First-principles data

Compound & Space group & System & Theory & Remark & Result \\
\hline
Re$_{3}$Al$_{2}$Si$_{4}$ & #12 & - & PBEsol & - & bulk modulus B$_{0}$ 227 GPa \\
Hf$_{8}$O$_{15}$F$_{2}$ & #2 & - & r2SCAN & - & heat of formation -3.80 eV/atom \\
V10Si3O16 & R-3m & - & HSE06 & - & calculated minimum direct band gap 2.89 eV \\
Co$_{4}$GeC$_{13}$O$_{13}$ & #2 & - & r²SCAN+rVV10 & - & theoretical density 2.40 g/cc; energy above the convex hull of competing phases 389 meV per atom; crystal binding energy relative to isolated atoms 5.84 eV/atom \\
FeCoP & #216 & (331) surface plane & r2SCAN & - & surface energy σ 1.65 J m⁻² \\
KZr4In3 & P-4m2 & - & a learned potential, on slabs that it relaxed and DFT didn't & - & average surface energy of the equilibrium crystal shape from slabs relaxed with a machine-learned potential rather than DFT 0.29 J m⁻²; percentage area of the dominant form in the equilibrium habit, from slabs optimised with a machine-learned interatomic potential and not DFT 82 %; equilibrium crystal shape (ECS) flatness (slabs relaxed by ML potential, not DFT) 8.6; equilibrium morphology elongation (slabs optimised with an ML potential, not with DFT) 1; Wulff particle sphericity Ψ (surface slabs relaxed by a machine-learning force field, not DFT) 0.48 \\
As$_{2}$P$_{2}$S$_{7}$ & #14 & (010) surface plane & r²SCAN+rVV10 & - & surface energy σ 0.21 J m⁻² \\
Li$_{2}$Cu$_{8}$Mg$_{2}$As$_{4}$S$_{13}$ & #23 & (101) surface plane & r2SCAN & may be polar & surface energy σ 0.48 J m⁻² \\
NaCaSbTe$_{3}$ & #44 & - & r²SCAN+rVV10 & - & magnetic moment per atom 0.00 Bohr magnetons per atom \\
Ni$_{2}$RuRe$_{3}$O$_{11}$F & #38 & - & r2SCAN & - & maximum magnetic moment on an individual atom 1.56 μB; magnetic polarization J 0.12 T; absolute value of the spin polarization at E$_{F}$ 100 % \\
TeSO$_{6}$ & #4 & - & r²SCAN+D4 & - & theoretical density 4.23 g/cc \\
Cs$_{5}$Ba$_{4}$Nb$_{4}$O$_{16}$ & #2 & - & r²SCAN+rVV10 & - & magnetic moment per atom 0.00 Bohr magnetons per atom \\
BaCuSi & #12 & (010) surface plane & r2SCAN & - & work function φ 1.64 eV \\
Ca$_{3}$YSc$_{8}$O$_{16}$ & #6 & - & r2SCAN & - & calculated energy band gap 0.00 eV \\
Na$_{2}$Mg$_{5}$B$_{4}$N$_{8}$ & #21 & - & r2SCAN & - & bulk modulus B$_{0}$ 71 GPa \\
Nb5Ge3B & P63/mcm & - & r2SCAN & - & bulk modulus B$_{0}$ 199 GPa \\
CsY$_{3}$Zr$_{5}$N$_{9}$ & #156 & face: (0 1 6) & r²SCAN+rVV10 & - & percentage area of the main crystallographic form in the equilibrium habit 71 %; particle elongation (Gibbs–Wulff construction) 1; contribution of {016} to the surface area of the equilibrium crystal shape (ECS) 27 % \\
Sm$_{3}$Hf(HO$_{2}$)(SeO$_{4}$)$_{4}$(OH)$_{4}$·3H$_{2}$O & #1 & - & HSE06 & 4f levels left out & calculated energy band gap 4.81 eV \\
chalcopyrite ZnGeAs$_{2}$ & #122 & (101) surface plane & r2SCAN & - & surface energy σ 0.75 J m⁻² \\
Tl3Lu2AlCl18 & No. 18 & - & r2SCAN & - & heat of formation -1.57 eV/atom \\
NaIn$_{2}$SbN$_{4}$ & #31 & - & r²SCAN+rVV10 & - & elastic shear modulus 46 GPa; Young's modulus (Y) 121 GPa \\
Li$_{11}$N$_{4}$H & #186 & - & r2SCAN & - & elastic shear modulus 40 GPa; Young's modulus (Y) 98 GPa \\
Ti3Cr2Ge3 & P63/mcm & (10-11) surface & r2SCAN & - & work function φ 3.93 eV \\
Na$_{3}$Ge$_{5}$TaO$_{14}$ & #150 & - & r2SCAN & - & average volume per atom 12.9 Å³ per atom \\